Computed values

| compound | space group | system | functional | remark | surface formation energy [J/m2] |
|---|---|---|---|---|---|
| rock-salt SrTe | Fm-3m | (100) surface | r²SCAN | - | 0.33 |
| Ag4TaSb3O12 | R3m | (11-23) surface | r²SCAN | may be polar | 1.23 |